r²SCAN+rVV10 gives monoclinic Y₂GeTe₄ (C2/m) a shear modulus of 22 GPa and a Young's modulus of 55 GPa.

DFT (PBEsol) predicts that rhombohedral Au₄PdLa₈ (R3̄m) has a shear modulus of 8 GPa and a Young's modulus of 23 GPa.

DFT (r2SCAN) gives orthorhombic Bi₃Ba₅O (Fmmm) a shear modulus of 18 GPa and a Young's modulus of 44 GPa.

r²SCAN+rVV10 gives Pm4HgS2 (R-3m) a shear modulus of 28 GPa and a Young's modulus of 73 GPa.

DFT (r2SCAN) predicts that Er6C3Te2 (C2/m) has a shear modulus of 51 GPa and a Young's modulus of 127 GPa.

DFT (r2SCAN) gives MnCo2Ga3 (P4/mmm) a shear modulus of 64 GPa and a Young's modulus of 164 GPa.

DFT (r2SCAN) predicts that BaC4O4 (I4/mcm) has a shear modulus of 20 GPa and a Young's modulus of 52 GPa.

DFT (PBEsol) gives MgPd7Au4 (P-1) a shear modulus of 54 GPa and a Young's modulus of 147 GPa.